First-principles data

We ran DFT (PBEsol) on the (111) facet of dilithium oxide (Li₂O) (space group #225) (13.2 Å slab) and found that its ionization energy is 3.97 eV.